DFT results

r²SCAN run on NbLiF6(10-14) slab (space group R-3), terminated by a half layer of F over a half layer of F and LiNbF2, from the bulk band edges finished: electron affinity = 4.70 eV
r²SCAN run on ordered Sr0.5Ca0.5O2(20-1) slab (space group C2/m), terminated by O over Sr, from the bulk band edges finished: electron affinity = 1.14 eV
HSE run on monoclinic WZnO4(010) slab, terminated by 2 O over Zn, from the bulk band edges finished: electron affinity = 3.75 eV
r²SCAN run on MnSrSbF(100) slab (space group P4/nmm), terminated by MnSrSbF over MnSrSbF, from the bulk band edges finished: electron affinity = 2.71 eV
HSE run on MgHg2Te3 (space group Cmc21), (110) surface, ending in MgHgTe2 over MgHgTe2, from the bulk band edges finished: electron affinity = 4.47 eV
HSE run on Al2GaCu3Se6(111) slab (space group C2), terminated by 3 Cu over 3 Se, 3 Cu, 3 Se and 3 Al, from the bulk band edges finished: electron affinity = 3.82 eV
r²SCAN run on Zn2CaF6(10-11) slab (space group P-31m), terminated by F over F and Zn, from the bulk band edges finished: electron affinity = 2.98 eV
HSE run on ordered SiTe1.5S0.5(20-1) slab (space group Cm), terminated by Te over S, from the bulk band edges finished: electron affinity = 4.29 eV
r2SCAN+rVV10 run on HgGa4Sb4Te (space group R3m), (01-120) surface, ending in HgGa4Sb4Te over HgGa4Sb4Te, from the bulk band edges finished: electron affinity = 4.57 eV
HSE run on alpha-SeO2(110) slab, terminated by a half layer of O over Se, from the bulk band edges finished: electron affinity = 3.33 eV
HSE run on WPO4F(001) slab (space group C2/c), terminated by O over O and W, from the bulk band edges finished: electron affinity = 5.84 eV
HSE run on CaSeO4(100) slab (space group Cmce), terminated by O over CaSeO2, from the bulk band edges finished: electron affinity = 3.22 eV
HSE run on Rb2TeSe2(110) slab (space group Cmc21), terminated by Rb over Se and Te, from the bulk band edges finished: electron affinity = 2.89 eV
HSE run on MgSrSi(101) slab (space group Pnma), terminated by SrSi over Sr, from the bulk band edges finished: electron affinity = 2.19 eV
r²SCAN run on HgNd2O4(001) slab (space group C2/m), terminated by O over Hg, from the bulk band edges (remark: 4f levels left out) finished: electron affinity = 3.52 eV
HSE run on ordered Ga0.875Al0.125As(110) slab (space group F-43m), terminated by Ga4As4 over Ga3AlAs4, from the bulk band edges finished: electron affinity = 3.90 eV
HSE run on CrAlMgO4(110) slab (space group Imma), terminated by a half layer of Mg over AlCrO4, from the bulk band edges finished: electron affinity = 1.12 eV
HSE run on Mg3ZnO4 (space group R-3m), (01-18) surface, ending in Mg3ZnO4 over Mg3ZnO4, from the bulk band edges finished: electron affinity = 0.81 eV
HSE run on MgZn3S4 (space group Pm), (001) surface, ending in ZnS over MgS, from the bulk band edges finished: electron affinity = 3.60 eV
HSE run on gamma-MnP4(110) slab, terminated by P over P and MnP, from the bulk band edges finished: electron affinity = 3.72 eV
HSE run on In7GeIrO8(110) slab (space group F-43m), terminated by a half layer of In4O2 over O, from the bulk band edges finished: electron affinity = 3.69 eV
HSE run on Ca4Mg[B4O6(OH)6](CO3)2 (space group C2/m), (100) surface, ending in H over 2 O, from the bulk band edges finished: electron affinity = 0.23 eV
r2SCAN+rVV10 run on InAgTeS(010) slab (space group Cc), terminated by Ag over InTeS, from the bulk band edges finished: electron affinity = 4.83 eV
HSE run on TaYBa2O6(100) slab (space group Fm-3m), terminated by YTaO4 over O, from the bulk band edges finished: electron affinity = 1.13 eV
HSE run on CoSr2SbO6(111) slab (space group C2/m), terminated by 2 O over O, from the bulk band edges finished: electron affinity = 4.46 eV
r²SCAN run on Al2InN3(110) slab (space group Cmc21), terminated by InAlN over N, from the bulk band edges finished: electron affinity = 3.09 eV
HSE run on Ba6Mg7F26 (space group Immm), (001) surface, ending in Mg over 4 F and 3 Ba, from the bulk band edges finished: electron affinity = 0.03 eV
r2SCAN+rVV10 run on Hg2MgS3(110) slab (space group Imm2), terminated by a half layer of Mg over S, from the bulk band edges finished: electron affinity = 5.38 eV
HSE run on SnS(150) slab (space group Cmc21), terminated by S over Sn and S, from the bulk band edges finished: electron affinity = 3.91 eV [lab value: SnS (Pnma): electron affinity = 3.65 eV (single crystal, 300 K, XPS and IPES)]
HSE run on CdZnSeS (space group R3m), (10-14) surface, ending in Zn over Se, from the bulk band edges finished: electron affinity = 4.80 eV
HSE run on ordered Hg0.5Zn0.5Te(102) slab (space group I-42d), terminated by Te over Hg2Zn2Te2, from the bulk band edges finished: electron affinity = 4.39 eV
HSE run on ZrBa4N4(-113) slab (space group P-1), terminated by N (out of Ba2ZrN2) over Ba (out of BaN), N (out of BaN), Ba2ZrN (out of Ba2ZrN2) and BaN, from the bulk band edges finished: electron affinity = 0.83 eV